Calculated properties

| Formula | System | Theory | Remark | Result |
|---|---|---|---|---|
| a-InGaZnO (In:Ga:Zn = 10:1:1) | O atom (of those within 4 Å) whose 1s level changes most at interstitial H (charge -1) | HSE06 ΔSCF on r2SCAN geometries | not checked against measurements; a learned potential made the glass; without the cell's charged background, about 0.2 eV higher per unit of positive charge; some sites aren't minima in HSE06; some sites include a lasting rearrangement of the glass; most sites probably have a lower form | core-level O 1s binding-energy shift (relative to its element's mean in the defect-free film, mean over 28 sites) -0.14 eV; core-level O 1s binding-energy shift (relative to its element's mean in the defect-free film, lowest of 28 sites) -0.86 eV; core-level O 1s binding-energy shift (relative to its element's mean in the defect-free film, highest of 28 sites) 0.78 eV; core-level O 1s binding-energy shift (relative to its element's mean in the defect-free film, mean over the 10 sites where it's bonded to 3 In) -0.53 eV; core-level O 1s binding-energy shift (relative to its element's mean in the defect-free film, mean over the 6 sites where it's bonded to 3 In and 1 Ga) 0.24 eV; core-level O 1s binding-energy shift (relative to its element's mean in the defect-free film, mean over the 4 sites where it's bonded to 4 In) 0.19 eV |
| amorphous HfO2 on single-layer WSe2 | O atom (bonded to 3 Hf at 1.98 to 2.24 Å; 2.0 Å from the defect's centre; 1.4 Å into the amorphous HfO2 from the interface) at an O vacancy (charge +2; 1.5 Å into the amorphous HfO2 from the interface) in a stack | HSE06 ΔSCF on HSE06+D3(BJ) geometries | atoms' shifts narrowly missed their lab check; one small model of the interface; includes a wider rearrangement of the stack | core-level O 1s binding-energy shift (relative to the same atom without the defect) 1.61 eV |
| GaN(10-10), with one NH2 on each top Ga and one H on each top N | O atom (in O2; bonded to O) of reacted O3 (split into H2NO (with NH2 from the slab, with no bond to the surface) and O2 (on Ga)), coverage 1.01 per nm² | PBEsol ΔSCF on r2SCAN+rVV10 geometries | not checked against measurements; other products may be lower; less sure, as electrons probably drifted into a level that the hole pulls down | core-level O 1s binding-energy shift (relative to O bonded to 2 O in gaseous O3) -10.85 eV |
| Al2O3 on (0001) 4H-SiC | O atom (bonded to 1 C at 1.44 Å and 1 Al at 1.74 Å with an angle of 139°; 2.5 Å from the defect's centre; 0.5 Å into the amorphous Al2O3 from the interface at the C face (000-1) of 4H-SiC) at an O vacancy (charge -2; 1.8 Å into the amorphous Al2O3 from the interface at the C face (000-1) of 4H-SiC) in a stack | r2SCAN ΔSCF on HSE06 geometries | atoms' shifts narrowly missed their lab check; one small model of the interface | core-level O 1s binding-energy shift (relative to the same atom without the defect) -0.79 eV |
| hydroxyl-covered (0001) face of alpha-Al2O3 bearing 15.3 bridged OH groups per square nanometre | O atom (in C4H10AlO3; bonded to 2 O) of the adsorbed product of the step O-AlEt2* + O3 → O-AlEt(CH2CH2-OOOH)* (earlier: AlEt3 monomer binds at O-H and loses Et as C2H6), areal coverage of 0.73 per square nanometer | PBEsol ΔSCF on r2SCAN+rVV10 geometries | not checked against measurements; the product may have lower forms; less sure, as electrons probably drifted into a level that the hole pulls down | core-level O 1s binding-energy shift (relative to O bonded to 2 O in gaseous O3) -8.22 eV |
| magnesium oxide (MgO) | B_{Mg}-Al_{Mg} associate, charge +2, atom: O with 1 B at 1.41 Å and 4 Mg at 2.17 to 2.25 Å, 1.4 Å from the defect | HSE06 ΔSCF on r2SCAN geometries | such values missed their lab check | core-level O 1s binding-energy shift (relative to the perfect crystal) 2.66 eV |
| a-HfO2/a-InGaZnO4 stack | O atom (bonded to 3 Ga at 1.88 to 2.00 Å; 2.9 Å from the defect's centre; 4.8 Å into the amorphous InGaZnO4 from the other interface) at an O vacancy (charge 0; 6.5 Å into the amorphous InGaZnO4 from the interface) in a stack | HSE06 ΔSCF | atoms' shifts narrowly missed their lab check; one small model of the interface | core-level O 1s binding-energy shift (relative to the same atom without the defect) -0.39 eV |
| amorphous Al2O3 on amorphous InGaZn4O7 | O atom (bonded to 2 Al at 1.79 to 1.80 Å and 1 Zn at 1.92 Å; bonded to the added Zn; 2.4 Å into the amorphous Al2O3 from the interface) at Zn on Al's site (charge -1; 2.1 Å into the amorphous Al2O3 from the interface) in a stack | PBEsol ΔSCF on HSE06 geometries | atoms' shifts narrowly missed their lab check; one small model of the interface | core-level O 1s binding-energy shift (relative to the same atom without the defect) -0.91 eV; initial-state part of the O 1s shift (relative to the same atom without the defect) -0.60 eV; final-state (screening) part of the O 1s shift (relative to the same atom without the defect) -0.31 eV |
| bare Pt(111) surface | O atom (in C5MoO5; bonded to C and Mo) of reacted Mo(CO)6 (split into C5MoO5 (on Pt) and CO (on Pt)), areal coverage of 0.94 per square nanometer | PBEsol ΔSCF on r2SCAN+rVV10 geometries | not checked against measurements; other products may be lower | core-level O 1s binding-energy shift (relative to O bonded to C in gaseous hexacarbonylmolybdenum, after adding the adsorbate-free surface's work function) -2.99 eV |
| TMS-silylated amorphous SiO2 with 2.1 O-SiMe3 and 2.1 OH per nm² | O atom (in O3; bonded to 2 O) of reacted O3 (turned into CH3O3 (with CH3 from the slab, on Si)), areal coverage of 0.69 per square nanometer | HSE06 ΔSCF on r2SCAN+rVV10 geometries | not checked against measurements; one small patch, and a learned potential made the glass; the surface is metastable, as it has a lower form; other products may be lower; less sure, as electrons probably drifted into a level that the hole pulls down | core-level O 1s binding-energy shift (relative to O bonded to 2 O in gaseous O3) -7.74 eV |
| interface model of monoclinic HfO2(001) on a-SiO2 | O atom (bonded to 3 Hf at 1.97 to 2.26 Å; 5.0 Å from the defect's centre; 2.0 Å into the monoclinic HfO2 from the interface) at a regular Si atom (as a self-trapping site) (charge -2; 1.4 Å into the amorphous SiO2 from the interface) in a stack | r2SCAN ΔSCF on HSE06 geometries | atoms' shifts narrowly missed their lab check; one small model of the interface; atoms move off their sites | core-level O 1s binding-energy shift (relative to the same atom without the defect) -1.74 eV |
| amorphous In-Ga-Zn oxide (In:Ga:Zn = 3:2:1) | O atom (of a hydroxyl; neighbours Zn at 2.14 Å (which has 5 O), In at 2.18 Å (5 O), In at 2.36 Å (6 O), In at 2.50 Å (6 O); H at 0.978 Å; 0.98 Å from the defect) at interstitial H (charge +1; as a hydroxyl; nearest metals In at 2.3 Å, In at 2.5 Å, In at 2.6 Å, Zn at 2.7 Å and In at 2.8 Å) | r2SCAN ΔSCF | a learned potential made the glass; without the cell's charged background, about 0.2 eV higher per unit of positive charge | core-level O 1s binding-energy shift (relative to its element's mean in the defect-free film) 1.21 eV |
| HfO2 on (0001) GaN | O atom (bonded to 2 Hf at 1.90 to 1.94 Å with an angle of 142°; 0.8 Å from the defect's centre; 2.4 Å into the amorphous HfO2 from the interface at the Ga face (0001) of GaN) at an O vacancy (charge 0; 2.5 Å into the amorphous HfO2 from the interface at the Ga face (0001) of GaN) in a stack | r2SCAN ΔSCF on HSE06 geometries | atoms' shifts narrowly missed their lab check; one small model of the interface; atoms move off their sites | core-level O 1s binding-energy shift (relative to the mean line inside the amorphous HfO2 without the defect) -0.83 eV |
| clean In2O3(111) (bixbyite, space group Ia-3) | O atom (in HO2; bonded to H and O, and to In of the surface) of reacted H2O2 (split into HO2 (on In) and H (on O)), areal coverage of 0.56 per square nanometer | r2SCAN ΔSCF on r2SCAN+rVV10 geometries | not checked against measurements; other products may be lower; less sure, as electrons probably drifted into a level that the hole pulls down | core-level O 1s binding-energy shift (relative to O bonded to H and O in gaseous H2O2) -1.67 eV; final-state (screening) part of the O 1s shift (relative to O bonded to H and O in gaseous H2O2) -2.78 eV |
| HfO2/SiO2 bilayer on (001)-oriented Si0.75Ge0.25 epitaxially strained to the Si lattice | O atom (bonded to 2 Si at 1.65 to 1.66 Å with an angle of 144°; 3.3 Å from the defect's centre; 2.8 Å into the amorphous SiO2 from the SiO2/HfO2 interface nearest the channel's lower face) at a Si dangling bond (backed by two Ge and one Si) with added S (charge -1; 0.2 Å into the Si0.75Ge0.25 from the Si0.75Ge0.25/SiO2 interface at the channel's lower face) in a stack | PBEsol ΔSCF on HSE06 geometries | atoms' shifts narrowly missed their lab check; one small model of the interface; the alloy is an ordered stand-in | core-level O 1s binding-energy shift (relative to the mean line inside the amorphous SiO2 on the channel's upper face without the defect) -0.04 eV; initial-state part of the O 1s shift (relative to the mean line inside the amorphous SiO2 on the channel's upper face without the defect) 0.37 eV; final-state (screening) part of the O 1s shift (relative to the mean line inside the amorphous SiO2 on the channel's upper face without the defect) -0.41 eV |
| a-InGaZnO (In:Ga:Zn = 3:1:1) | O atom (neighbours Ga at 1.85 Å (which has 4 O), Ga at 1.88 Å (5 O), Ga at 1.99 Å (5 O)), undefected host, quenched structure no. 7 | r2SCAN ΔSCF | not checked against measurements; a learned potential made the glass | core-level O 1s binding-energy shift (relative to its element's mean in the defect-free film) 0.26 eV |
| a-InGaZnO (In:Ga:Zn = 1:4:1) | O atom (of a hydroxyl; neighbours Ga at 1.97 Å (which has 4 O), Ga at 2.04 Å (4 O), Zn at 2.09 Å (4 O); H at 1.002 Å; 1.0 Å from the defect) at interstitial H (charge -1; as a hydroxyl; nearest metals Ga at 2.3 Å, Zn at 2.6 Å, Ga at 2.6 Å, In at 2.8 Å and Zn at 2.9 Å) | LAK ΔSCF on r2SCAN geometries | a learned potential made the glass; metals trap two of the electrons, and in HSE06 such forms are almost never as stable as charge +1; includes a lasting rearrangement of the glass; without the cell's charged background, about 0.2 eV higher per unit of positive charge | core-level O 1s binding-energy shift (relative to its element's mean in the defect-free film) 1.95 eV |
| amorphous indium zinc oxide with an atomic In:Zn ratio of 1:2 | O atom (neighbours In at 2.14 Å (which has 5 O), In at 2.14 Å (6 O), In at 2.16 Å (6 O); 2.52 Å from the defect) at interstitial H (charge -1; as H on metal; nearest metals Zn at 1.6 Å, In at 2.2 Å, Zn at 2.4 Å, In at 3.1 Å and Zn at 3.1 Å) | r2SCAN ΔSCF | not checked against measurements; a learned potential made the glass; usually not the lowest form at this charge; without the cell's charged background, about 0.2 eV higher per unit of positive charge | core-level O 1s binding-energy shift (relative to its element's mean in the defect-free film) -0.70 eV |
| SiO2 on (1-100) GaN | O atom (bonded to 2 Si at 1.63 to 1.64 Å with an angle of 140°; 4.7 Å from the defect's centre; 5.3 Å into the amorphous SiO2 from the interface) at an O vacancy (charge 0; 4.3 Å into the amorphous SiO2 from the interface) in a stack | PBEsol ΔSCF on HSE06 geometries | atoms' shifts narrowly missed their lab check; one small model of the interface | core-level O 1s binding-energy shift (relative to the same atom without the defect) -0.06 eV; initial-state part of the O 1s shift (relative to the same atom without the defect) -0.04 eV; final-state (screening) part of the O 1s shift (relative to the same atom without the defect) -0.02 eV |
| clean (110) surface of InP | O atom (in O3Ru; bonded to Ru, and to In of the surface) of reacted RuO4 (split into O3Ru (on In and P) and O (on In and P)), areal coverage of 0.68 per square nanometer | r2SCAN ΔSCF on r2SCAN+rVV10 geometries | not checked against measurements; other products may be lower; less sure, as electrons probably drifted into a level that the hole pulls down | core-level O 1s binding-energy shift (relative to O bonded to Ru in gaseous RuO4) -4.25 eV; final-state (screening) part of the O 1s shift (relative to O bonded to Ru in gaseous RuO4) -2.73 eV |
| amorphous gallium zinc oxide with an atomic Ga:Zn ratio of 1:1 | O atom (of a hydroxyl; neighbours Zn at 1.91 Å (which has 4 O), Zn at 1.99 Å (3 O); H at 0.969 Å; 0.97 Å from the defect) at interstitial H (charge -1; as a hydroxyl; nearest metals Zn at 2.5 Å, Zn at 2.6 Å, Zn at 3.0 Å, Ga at 3.0 Å and Zn at 3.2 Å) | r2SCAN ΔSCF | a learned potential made the glass; metals trap two of the electrons; without the cell's charged background, about 0.2 eV higher per unit of positive charge | core-level O 1s binding-energy shift (relative to its element's mean in the defect-free film) 1.03 eV |
| SiO2 on (110) silicon | O atom (bonded to 2 Si at 1.62 to 1.66 Å with an angle of 136°; 3.8 Å from the defect's centre; 0.2 Å into the amorphous SiO2 from the interface) at interstitial H (charge -1; 1.3 Å into the amorphous SiO2 from the interface) in a stack | r2SCAN ΔSCF on HSE06 geometries | atoms' shifts narrowly missed their lab check; one small model of the interface | core-level O 1s binding-energy shift (relative to the mean line inside the amorphous SiO2 without the defect) -1.33 eV |
| In-terminated InP(001)/HfO2 heterostructure | O atom (bonded to 1 H at 0.97 Å, 2 In at 2.30 to 2.32 Å and 1 Hf at 2.50 Å; bonded to the added H; 0.3 Å into the amorphous HfO2 from the interface) at interstitial H (charge +1; at the interface) in a stack | HSE06 ΔSCF | atoms' shifts narrowly missed their lab check; one small model of the interface | core-level O 1s binding-energy shift (relative to the same atom without the defect) 2.26 eV |
| amorphous In-Ga-Zn oxide (In:Ga:Zn = 2:1:3) | O atom (neighbours Ga at 1.80 Å (which has 4 O), In at 2.05 Å (5 O), Zn at 2.08 Å (5 O); 2.51 Å from the defect) at an O vacancy holding two H (charge 0; as two H on metals; the missing O was bonded to 1 Ga and 3 Zn; nearest metals Zn at 1.9 Å, Zn at 2.0 Å, Zn at 2.5 Å, Ga at 3.2 Å and Zn at 3.3 Å) | r2SCAN ΔSCF | not checked against measurements; a learned potential made the glass | core-level O 1s binding-energy shift (relative to its element's mean in the defect-free film) -0.42 eV |